DFT results

At the PBEsol ΔSCF on r²SCAN+rVV10 geometries level, a C atom (bonded to 3 H and Al; C-Al 1.95 Å) of intact adsorbed AlMe2(OiPr) on dried amorphous SiO<sub>2</sub> surface with strained, exposed Si and a free OH density of 1.4 nm⁻² (0.69 nm⁻² coverage) (remark: not checked against measurements; one small patch, and a learned potential made the glass; the surface is metastable, as it has a lower form; at best metastable, as a reacted form is lower) shows a C 1s BE shift from the gas-phase DMAI value for C with bonds to 3 H and Al of -0.07 eV.
According to RPBE ΔSCF on r²SCAN+rVV10 geometries, a C atom (in CH3O2S; bonded to 3 H and S) of reacted MeSO3H (split into CH3O2S (on Ti) and OH (on Ti)) on TiN(100) (clean surface) (0.86 nm⁻² coverage) (remark: not checked against measurements; other products may be lower; the hole is probably overscreened in this small cell) has a core-level C 1s binding-energy shift (relative to C bonded to 3 H and S in gaseous MeSO3H, after adding the adsorbate-free surface's work function) of -3.43 eV.
According to r²SCAN ΔSCF on r²SCAN+rVV10 geometries, a C atom (bonded to H and 2 C; one of 3 alike) of intact adsorbed pyridine on Mo(110)-(2×1) with 0.5 ML of O in threefold hollow sites (0.89 nm⁻² coverage) (remark: not checked against measurements) has a core-level C 1s binding-energy shift (relative to C bonded to H and 2 C in gaseous pyridine, 1.39 and 1.39 Å from its heavy neighbours, after adding the adsorbate-free surface's work function) of -0.92 eV, an initial-state part of the C 1s shift (relative to C bonded to H and 2 C in gaseous pyridine, 1.39 and 1.39 Å from its heavy neighbours, after adding the adsorbate-free surface's work function) of 1.72 eV and a final-state (screening) part of the C 1s shift (relative to C bonded to H and 2 C in gaseous pyridine, 1.39 and 1.39 Å from its heavy neighbours, after adding the adsorbate-free surface's work function) of -2.64 eV.
At the PBEsol ΔSCF on r²SCAN+rVV10 geometries level, a C atom (in C5H9N2, which has no bond to the surface; bonded to H, C and N; one of 2 alike) of reacted 1,3-dimethylimidazol-2-ylidene (turned into C5H9N2 (with H from the slab, with no bond to the surface)) on (OH + H)/Si(100)-(2×1) (one pair per dimer, all OH on one side of the row) (0.85 nm⁻² coverage) (remark: not checked against measurements; other products may be lower; less sure, as electrons probably drifted into a level that the hole pulls down) shows a core-level C 1s binding-energy shift (relative to C bonded to H, C and N in gaseous IMe) of 0.72 eV.
At the HSE06 ΔSCF on r²SCAN+rVV10 geometries level, a C atom (bonded to H and 3 F) of intact adsorbed CHF3 on hydroxylated monoclinic HfO<sub>2</sub>(-111) surface (2.3 terminal OH/nm², 2.3 bridging OH/nm²) (0.76 nm⁻² coverage) (remark: not checked against measurements; less sure, as electrons probably drifted into a level that the hole pulls down) shows an E<sub>B</sub>(C 1s) − E<sub>B</sub>(C 1s of gaseous CHF<sub>3</sub>, site bonded to H and 3 F) of -1.35 eV.
At the PBEsol ΔSCF on r²SCAN+rVV10 geometries level, a C atom (bonded to H and 2 C, and to Al of the surface) of intact adsorbed MgCp2 on amorphous Al<sub>2</sub>O<sub>3</sub> with a surface OH density of 7.2 nm⁻² (0.90 nm⁻² coverage) (remark: not checked against measurements; one small patch, and a learned potential made the glass; the surface is metastable, as it has a lower form; partly dissociated, with a bond stretched by over 18%; a bond of the surface opens) shows a C 1s BE shift from Cp2Mg vapor (reference atom: C bonded to H, 2 C and Mg) of -1.60 eV.
At the PBEsol ΔSCF on r²SCAN+rVV10 geometries level, a C atom (in C2H5S; bonded to 3 H and C) of reacted EtSH (split into C2H5S (on In) and H (on O)) on hydroxylated bixbyite In2O3(111), with 3.4 bridging OH per nm² (coverage 0.56 per nm²) (remark: not checked against measurements; other products may be lower) shows a shift in carbon 1s binding energy from that of C bonded to 3 H and C in ethyl mercaptan vapor of -1.56 eV.
According to r²SCAN ΔSCF on r²SCAN+rVV10 geometries, a C atom (bonded to 2 H and 2 C) of intact adsorbed (2,4-dimethylpentadienyl)(ethylcyclopentadienyl)ruthenium on bare Ru(0001) (coverage 0.99 per nm²) (remark: not checked against measurements; partly dissociated, with a bond stretched by over 18%; the hole is probably overscreened in this small cell; a charge-transfer final state, so the main line may lie higher) has a core-level C 1s binding-energy shift (relative to C bonded to 2 H and 2 C in gaseous Ru(EtCp)(dmpd), after adding the adsorbate-free surface's work function) of -0.05 eV and a final-state (screening) part of the C 1s shift (relative to C bonded to 2 H and 2 C in gaseous Ru(EtCp)(dmpd), after adding the adsorbate-free surface's work function) of -1.72 eV.